crystal & system & functional & remark & result \\
\hline
loss of the N(CH₃)₂ ligand from Al(N(CH₃)₂)Cl₂* to form AlCl₂* and N(CH₃)₂* on the Al-terminated (101̄1) surface of Ni₂Al₃ & - & optB88-vdW//rev-vdW-DF2 & this method puts whole depositions too far uphill & reaction energy (each species adsorbed separately) 0.39 eV \\
CHCHCCHCHCHCCH + O → CHCHCCHCHCHCC + OH reaction with all species adsorbed on Rh(100) & - & RPBE//rev-vdW-DF2 & not checked against measurements & reaction energy (each species adsorbed separately) 0.10 eV \\
reaction Al(Me-amd)(C2H5)* → Al(Me-amd)* + C2H5* on Al-terminated NiAl(100) & Me-amd: N,N'-dimethylacetamidinate & rev-vdW-DF2 & this method puts whole depositions too far uphill & reaction energy (each species adsorbed separately) 0.00 eV \\
bare cubic TaN(100), distorted & etch step ClF3(g) → Cl (on 1 Ta) + 3 F (each on 1 Ta) (ClF3 breaking its Cl-F bond), A = 1.54 nm² per surface cell & RPBE//r2SCAN+rVV10 & not checked against measurements; its electronic state is in doubt; the ideal slab's distortion is peculiar to this cell & reaction energy (from the separated reactants to the product) -13.20 eV \\
Ta₂O₅ glass & reaction Ta-O + CH3OH → Ta-OCH3 + H-O of one molecule with one Ta-O bond, one representative site, d(Ta–O) = 1.84 Å, ∠Ta–O–Ta = 145°, attacked Ta bound to 6 O, leaving O to 2 Ta & r2SCAN on r2SCAN+rVV10 geometries & the same calculation in r2SCAN+rVV10 missed its lab check on reaction energies; a learned potential made the glass; other bonds change too; the search is unsure in glasses with a metal; the attacked bond doesn't fully break; includes a lasting rearrangement of the glass & reaction energy (from the free gas and the empty glass, negative if favourable) 1.40 eV \\
clean rutile SnO₂(110) surface & etch step CCl4(g) → CCl3 (near the surface, with no covalent bond to it) + Cl (on 1 Sn), where the CCl3 is held as a cation (CCl4 breaking its C-Cl bond), 1.29 nm² slab model & rev-vdW-DF2//r2SCAN+rVV10 & not checked against measurements; sensitive to the slab's thickness; the product is barely a minimum & reaction energy (from the separated reactants to the product) -0.38 eV \\
dissociation step *IrO(CH₂CHCH₂) → *IrO + *CH₂CHCH₂ on the (100) facet of Ir & - & rev-vdW-DF2 & this method puts whole depositions too far uphill & reaction energy (each species adsorbed separately) -1.02 eV \\
surface step Al(N(CH₃)₂)(EtCp)* → Al(N(CH₃)₂)* + EtCp* on the Al/Ru-terminated RuAl(110) surface & - & rev-vdW-DF2 & this method puts whole depositions too far uphill; an adsorbate's ring lies on the surface, and has nearly left its metal & reaction energy (each species adsorbed separately) -0.20 eV \\
surface reaction AlH₃(N(CH₃)₃)(ads) → AlH₃(ads) + N(CH₃)₃(ads) on Pt(111) & - & RPBE//rev-vdW-DF2 & this method puts whole depositions too far uphill & reaction energy (each species adsorbed separately) -2.09 eV \\
amorphous SiO₂ with 1.4 × 10¹⁴ free OH groups/cm² & etch step (*O)2SiF2 + HF(g) + NH3(g) → (*O)SiF3 + *OH + NH3(g) (HF breaking the Si-O back bond, with NH3 as the proton's relay; once the site has reacted with 1 HF), Si site, starting coordination 2 F (1.58, 1.58 Å) + 2 O (1.59, 1.60 Å), rupture of the 1.60 Å bond, lateral cell area 1.45 nm² & r2SCAN+rVV10 & not checked against measurements; one patch of a glass that a learned potential made; one site of one small amorphous model; the surface is metastable, as it has a lower form & reaction energy (from the separated reactants to the separated products) -0.42 eV; reaction energy (from the separated reactants to the separated products, at the best site found) -0.57 eV; reaction energy (from the separated reactants to the adsorbed products, before desorption) -1.12 eV \\
amorphous SrTiO3 & reaction Ti-O + HCl → Ti-Cl + H-O of one molecule with one Ti-O bond, at one 1.78 Å bond picked for a low product, with the attacked Ti bonded to 4 O, and the leaving O to 1 Ti and 3 Sr at angles of 91°, 107° and 148° to the bond & rev-vdW-DF2 on r2SCAN+rVV10 geometries & the same calculation in r2SCAN+rVV10 missed its lab check on reaction energies; a learned potential made the glass; other bonds change too; the search is unsure in glasses with a metal; the molecule falls apart with no barrier; the attacked bond doesn't fully break; includes a lasting rearrangement of the glass & reaction energy (from the free gas and the empty glass, negative if favourable) -1.23 eV \\
the reaction N(CH3)2* → CH3NCH2* + H* on Al/Cu-terminated θ-CuAl2(101) & - & r2SCAN+rVV10//rev-vdW-DF2 & not checked against measurements & reaction energy (each species adsorbed separately) 0.46 eV \\